At the DFT (PBEsol) level, NbMnSr₂O₆ (space group Fm3̄m, #225) (started as Fm-3m) shows a N(E) within ~0.2 eV of EF of 0.207 states/eV per atom, a DOS spin polarization near EF of -92.42 % and a largest on-site spin moment of 1.954 μ_B.
At the SCAN+rVV10 level, Zn₄La (space group Cmcm, #63) (+1.8% shear strain between [001] and [100]) shows a N(E) within ~0.2 eV of EF of 0.517 states/eV per atom.
According to DFT (PBEsol), Al₂PtCo₃Cu₂ (space group Pmmm, #47) (remark: doubtful: it relaxed to a cell whose proportions differ from the given one's by over 8%) has a N(E) within ~0.2 eV of EF of 0.820 states/eV per atom, a DOS spin polarization near EF of -56.20 % and a largest on-site spin moment of 1.468 μ_B.
At the HISS level, Ga₂Ni₂Sr (space group P4/nmm, #129) shows a N(E) within ~0.2 eV of EF of 0.399 states/eV per atom and an energy relative to the I4/mmm phase of 6.04 meV atom⁻¹.
At the HSE06 hybrid DFT level, AgPd₂Zn (space group Fm3̄m, #225) shows a N(E) within ~0.2 eV of EF of 0.129 states/eV per atom.
At the HSE06 hybrid DFT level, Ti3Au (space group P4/mmm) (on the lattice of Zr3Au) shows a N(E) within ~0.2 eV of EF of 0.628 states/eV per atom and a Fermi-surface average of vF of 2.724 10⁵ m/s.
At the GAM level, GaAlCr₅Mo (space group Pmm2, #25) (+2.4% biaxial strain in the (001) plane, other dimensions held) shows a N(E) within ~0.2 eV of EF of 0.702 states/eV per atom.
At the DFT (PBEsol) level, MgLa2N (space group P63/mmc) (on the lattice of MgSc2N) (remark: doubtful) shows a N(E) within ~0.2 eV of EF of 0.989 states/eV per atom.
At the TPSS level, Ga₂Ag₇ (space group P3̄m1, #164) (+1% uniaxial strain along [0001]) shows a N(E) within ~0.2 eV of EF of 0.272 states/eV per atom.
According to HSE06 hybrid DFT, GaInSc₄C₂ (space group R3̄m, #166) has a N(E) within ~0.2 eV of EF of 0.258 states/eV per atom.
According to vdW-DF-cx, Sn₆AgNi₂ (space group C2/m, #12) has a N(E) within ~0.2 eV of EF of 0.453 states/eV per atom.
According to BEEF-vdW, HgZrMg (space group P4/nmm, #129) has a N(E) within ~0.2 eV of EF of 0.641 states/eV per atom, an E_VRH of 79.05 GPa, an elastic constant C11 of 111.7 GPa, an elastic constant C12 of 28.53 GPa, an elastic constant C13 of 49.11 GPa and an elastic constant C33 of 77.64 GPa.